DFT results

1. Si at a Ru site of the [-111] Σ7 (321) symmetric tilt grain boundary in RuAl with the CsCl structure, solute concentration at the boundary of 1 atom/1.00 nm²: PBEsol (remark: not checked against measurements) minimum segregation energy over all sites, relative to a substitutional site in bulk RuAl (negative if bound) -1.16 eV